First-principles data

[DFT (r2SCAN)] low-density a-InGaZnO4 model with ρ = 4.75 g·cm⁻³, O atom (bonded to 2 In, 1 Ga and 1 Zn; 2.71 Å from the defect) at an O vacancy holding one H (charge -1; as H on metal; the missing O was bonded to 2 In, 1 Ga and 1 Zn; nearest metals Ga at 1.7 Å, Zn at 2.6 Å, In at 2.6 Å, In at 3.0 Å and Zn at 3.4 Å) (remark: such values missed their lab check; a learned potential made the glass; it may ionize in a larger cell; metals trap two of the electrons, and in HSE06 such forms are almost never as stable as charge +1; includes a lasting rearrangement of the glass; the sign means little, as η is near 1): ¹⁷O quadrupole coupling C_Q (eQV_zz/h) = -2.60 MHz, quadrupolar asymmetry parameter ηQ = 0.92
[r2SCAN+rVV10] a free-standing (101) film of 8 cation layers cut from polar orthorhombic (Pca21) ZrO2, polar axis c, with 1 × (O replaced by 2 Cl) on each face per 37 Å² cell, faces named by its polarization as cut (remark: not checked against measurements; the film left that phase as it relaxed, and what it became depends on the search): ECoN in cation layer 7 (numbered from the positive face of the polarization) = 6.2, ECoN in cation layer 8 (numbered from the positive face of the polarization) = 5.8
[CCSD(T)//ωB97X-D3(BJ)] the gas-phase dissociation Ge2H4 → GeH2 + GeH2, parent molecule: digermene (remark: not checked against measurements): BDE at 0 K = 1.91 eV
[harmonic transition-state theory on r2SCAN+rVV10//rev-vdW-DF2] reaction C2* → 2 C* on Ru/Si-terminated CsCl-type RuSi(110) (remark: the same calculation in rev-vdW-DF2 missed its lab check on barriers; the surface itself rearranges; only an estimate, as no saddle converged): lg(k_fwd/s⁻¹) at 200 °C = -0.5, lg(k_fwd/s⁻¹) at 300 °C = 1.9, lg(k_fwd/s⁻¹) at 400 °C = 3.5, lg(k_rev/s⁻¹) at 300 °C, site-normalised, unit coverages = 0.6
[LDA on r2SCAN+rVV10 geometries] isolated slab with 5 metal-atom layers built from bulk P21/c Hf0.5Zr0.5O2 in the (111) orientation, alternating planes of hafnium and zirconium, uptake of 3 H2O per 49 Å² cell on each face (remark: not checked against measurements; sensitive to the arrangement of H): vacuum-level difference ΔE_vac between the two sides (absolute value) = 0.04 eV
[DD-r2SCAN] w-aluminum nitride, C–H defect pair (C(N)–H(i)), most favourable atomic arrangement for each defect charge (remark: the pair may not be bound; not checked against measurements): transition level ε(0/2-) measured from the VBM = 5.03 eV, pressure derivative of the (0/-2) level position above the valence-band maximum = 12 meV/GPa, pressure coefficient of EC − ε(0/-2) = 31 meV/GPa
[optB88-vdW//rev-vdW-DF2] the reaction CHCHCCHCH* → CHCHCCH* + CH* on Co/Si-terminated CoSi2(110) (remark: the same calculation in rev-vdW-DF2 missed its lab check): activation barrier relative to the adsorbed reactant = 1.77 eV
[ωB97M-V//ωB97X-D3(BJ)] gas-phase dissociative electron attachment e⁻ + PhCF3 → C7H5F2⁻ (SMILES F[C](F)c1ccccc1) + F, parent molecule: trifluoromethylbenzene (remark: not checked against measurements): thermochemical threshold at 0 K = 4.08 eV
[DFT (r2SCAN)] P solute at the (10-13)[1-210] symmetrical tilt grain boundary in hcp Ru, segregation site: most compressed Ru, boundary area per solute atom = 0.67 nm² (remark: this method missed its lab check): dopant or impurity segregation energy, bulk Ru substitutional site as zero (negative if trapped) = -0.43 eV
[transition-state theory on optB88-vdW//r2SCAN+rVV10] clean C54-TiSi2(001), MoOF4 adsorbed, 1.57 nm² supercell (remark: not checked against measurements; a lower, reacted state exists; the slab has a lower form): Arrhenius activation energy for molecular desorption (250 °C) = 2.58 eV, base-10 logarithm of the rate constant for desorption of the intact molecule in s⁻¹ at 150 °C = -14.1, base-10 logarithm of the rate constant for desorption of the intact molecule in s⁻¹ at 250 °C = -8.2, base-10 logarithm of the rate constant for desorption of the intact molecule in s⁻¹ at 350 °C = -4.2, base-10 logarithm of the rate constant for desorption of the intact molecule in s⁻¹ at 450 °C = -1.4
[ωB97X-D3(BJ)] gaseous Co(CO)2(NO)(OH2)⁺, doublet, cation of: aquadicarbonyl(nitrosyl)cobalt: zero point energy (ZPE) = 1.273 eV
[ωB97M-V/SMD//B3LYP-D4] aqueous-phase attack of the HF2⁻ ion that cleaves the Si–N bond of Si(NHSiH3)2(NH2)-NHSiH3 (a cluster representing silicon nitride), 3 added explicit waters, c(etchant) = 1 mol/L, along the associative path (remark: this method missed its lab check; probably overstates the barrier, as another protonated group would leave first; ωB97M-V's Si-N barriers are far below those from measured etch rates): overall free-energy barrier ΔG‡ (25 °C, largest climb from the reactants or any earlier minimum) = 79.8 kJ mol⁻¹, log10 k (Eyring, per bond, k in s⁻¹, 25 °C, 1 M etchant) = -1.2, log k2 (Eyring, per bond, k2 in M⁻¹ s⁻¹, 25 °C, infinite dilution) = 4.8